[PBEsol] ZnMn3Ge2 (space group P6/mmm): calculated density = 7.202 g/cm³, average nearest-neighbor distance = 2.461 Å, length of lattice vector a = 5.033 Å, lattice parameter c = 3.946 Å, average of the 6 shortest interatomic distances from the Zn site = 2.517 Å
[HSE06+D3] α-nitrogen (space group Pa-3), initial structure: P213: calculated density = 1.091 g/cm³, average nearest-neighbor distance = 1.102 Å, min. NN distance for N = 1.102 Å [measured: density = 1.03 g/cm³ (cubic)]
[r2SCAN] Cu2CdSnSeTe3 (space group Aem2): calculated density = 5.912 g/cm³, average nearest-neighbor distance = 2.562 Å, length of lattice vector a = 8.705 Å, b lattice parameter = 8.719 Å, lattice parameter c = 12.14 Å
[r2SCAN] cubic perovskite potassium magnesium fluoride: calculated density = 3.193 g/cm³, average nearest-neighbor distance = 2.150 Å, length of lattice vector a = 3.971 Å, average of the 6 shortest interatomic distances from the Mg site = 1.985 Å [measured: density = 3.151 g/cm³ (perovskite, single crystal, 298 K, bulk density), a = 3.979 Å (cubic perovskite)]
[r2SCAN] cadmium oxide (space group P3m1): calculated density = 6.455 g/cm³, average nearest-neighbor distance = 2.204 Å, length of lattice vector a = 3.618 Å, lattice parameter c = 14.57 Å, average of the 4 shortest interatomic distances from the Cd site = 2.206 Å [measured: CdO (Fm-3m): density = 8.15 g/cm³ (293 K, crystalline)]
[r2SCAN] InAuNi2 (space group P42/mmc): calculated density = 12.35 g/cm³, average nearest-neighbor distance = 2.656 Å, length of lattice vector a = 6.199 Å, lattice parameter c = 6.009 Å
[r2SCAN] PbSr3H2 (space group Cmcm): calculated density = 4.753 g/cm³, average nearest-neighbor distance = 2.608 Å, length of lattice vector a = 9.570 Å, b lattice parameter = 12.38 Å, lattice parameter c = 5.569 Å, average first-shell bond length around the Sr site = 2.423 Å
[PBEsol] Cd4SeSTe2 (space group Aem2): calculated density = 5.626 g/cm³, average nearest-neighbor distance = 2.618 Å, length of lattice vector a = 8.816 Å, b lattice parameter = 8.811 Å, lattice parameter c = 12.40 Å, average of the 4 shortest interatomic distances from the Cd site = 2.699 Å
[r2SCAN] Hg4SnS2Te3 (space group I4mm): calculated density = 8.495 g/cm³, average nearest-neighbor distance = 2.745 Å, length of lattice vector a = 4.256 Å, lattice parameter c = 29.52 Å, average first-shell bond length around the Hg site = 2.997 Å
[r2SCAN] Y4SiGeTe2 (space group Imma), Imma ordering, 46% unlike pairs: calculated density = 5.340 g/cm³, average nearest-neighbor distance = 2.965 Å, length of lattice vector a = 8.547 Å, b lattice parameter = 8.559 Å, lattice parameter c = 12.10 Å
[PBEsol] LiBaSi (space group P63/mmc): calculated density = 3.482 g/cm³, average nearest-neighbor distance = 2.970 Å, length of lattice vector a = 4.720 Å, average of the 3 shortest interatomic distances from the Li site = 2.725 Å
[r2SCAN] In2Y3N5 (space group Immm): calculated density = 6.758 g/cm³, average nearest-neighbor distance = 2.388 Å, length of lattice vector a = 3.406 Å, b lattice parameter = 4.837 Å, lattice parameter c = 16.89 Å, average of the 6 shortest interatomic distances from the Y site = 2.407 Å
[r2SCAN] ZrTe3Se (space group Ama2): calculated density = 5.962 g/cm³, average nearest-neighbor distance = 2.799 Å, length of lattice vector a = 7.308 Å, b lattice parameter = 9.395 Å, lattice parameter c = 8.974 Å, average of the 8 shortest interatomic distances from the Zr site = 2.953 Å
[r2SCAN] ScNbN2 (space group P3m1): calculated density = 6.259 g/cm³, average nearest-neighbor distance = 2.207 Å, length of lattice vector a = 3.084 Å, lattice parameter c = 21.37 Å
[PBEsol] Pt2LaP (space group Cmmm): calculated density = 12.20 g/cm³, average nearest-neighbor distance = 2.552 Å, length of lattice vector a = 4.127 Å, b lattice parameter = 18.25 Å, lattice parameter c = 4.047 Å, average first-shell bond length around the Pt site = 2.445 Å
[PBEsol] Mn3MgTe4 (space group P-43m) (remark: not the ground state): calculated density = 4.635 g/cm³, average nearest-neighbor distance = 2.721 Å, length of lattice vector a = 6.305 Å, average of the 4 shortest interatomic distances from the Mn site = 2.711 Å
[r2SCAN] MgAgZn2Se4 (space group C2): calculated density = 4.909 g/cm³, average nearest-neighbor distance = 2.480 Å
[r2SCAN] La2AsTe (space group Cmme): calculated density = 6.231 g/cm³, average nearest-neighbor distance = 3.102 Å, length of lattice vector a = 8.926 Å, b lattice parameter = 12.70 Å, lattice parameter c = 9.032 Å, average of the 6 shortest interatomic distances from the As site = 3.107 Å
[r2SCAN] SnCaSrP2 (space group Cmc21): calculated density = 3.792 g/cm³, average nearest-neighbor distance = 2.786 Å, length of lattice vector a = 3.948 Å, b lattice parameter = 16.79 Å, lattice parameter c = 8.145 Å, average of the 4 shortest interatomic distances from the Sn site = 2.857 Å
[r2SCAN] lead (space group Im-3m), uniaxially strained by -0.5% along [001]: calculated density = 11.07 g/cm³, average nearest-neighbor distance = 3.431 Å, minimum first-shell coordination distance d_min of Pb = 3.431 Å, longest center-to-vertex distance in the Pb coordination polyhedron = 3.431 Å, mean lateral strain ε_lat = 0.360 % [measured: unstrained Pb (fcc, Fm-3m): density = 11.37 g/cm³ (native lead)]
[r2SCAN] CuSrSi (space group P63/mmc): calculated density = 4.383 g/cm³, average nearest-neighbor distance = 2.682 Å, length of lattice vector a = 4.083 Å, lattice parameter c = 9.408 Å, average of the 3 shortest interatomic distances from the Si site = 2.357 Å
[PBEsol] silver zinc tin sulfide (space group Aem2): calculated density = 4.907 g/cm³, average nearest-neighbor distance = 2.378 Å, length of lattice vector a = 8.058 Å, b lattice parameter = 7.985 Å, lattice parameter c = 11.11 Å [measured: Ag2ZnSnS4 (pirquitasite, I-4): density = 4.822 g/cm³ (calculated from X-ray cell, X-ray diffraction)]
[r²SCAN+D3(BJ)] CuP2VS6 (space group P2/c) (remark: not the ground state): calculated density = 3.239 g/cm³, average nearest-neighbor distance = 2.104 Å, length of lattice vector a = 6.629 Å, b lattice parameter = 10.21 Å, lattice parameter c = 5.857 Å, lattice angle β of the conventional cell = 107.5 °
[r2SCAN] Ga4La5 (space group C2/m): calculated density = 6.278 g/cm³, average nearest-neighbor distance = 2.950 Å, length of lattice vector a = 11.29 Å, b lattice parameter = 4.745 Å, lattice parameter c = 10.73 Å, lattice angle β of the conventional cell = 116.4 °